DFT results

Compound  System  Method  Remark  Change in ionization potential relative to the bare film (from the bulk VBM, averaged over both surfaces) [eV]
a free-standing (011) film of 8 cation layers cut from polar orthorhombic (Pca21) ZrO2  polar axis c, with 1 × (OH⁻ added on the positive face and H⁺ added on the negative face) per 38 Å² cell  HSE06 on r²SCAN+rVV10 geometries  not checked against measurements; the bare film is only metastable; sensitive to the arrangement of H  0.54
a free-standing (111) film of 4 cation layers cut from brookite (Pbca) TiO2  indexed on a 9.2 × 5.4 × 5.1 Å cell, with 4 H2O taken up on each face per 74 Å² cell  one-shot HSE06 on r²SCAN+rVV10 orbitals and geometries  not checked against measurements; sensitive to the arrangement of H  -0.88